[HSE06 (partly with r²SCAN force constants) + T-matrix and Boltzmann transport] zinc-blende GeSi [F-43m], Co on Si's site, ordered model, neutral, 1 unpaired electron, 1e20 defects/cm³ (remark: the same calculation in r2SCAN missed its lab check; leaves out scattering by the defect's spin or reorientation; rough, as its electronic state depends on the k-points; the real, disordered material conducts heat much less well): phonon thermal conductivity degradation (T = 300 K) = 77 %, increase in thermal resistivity at 300 K = 25 m K/kW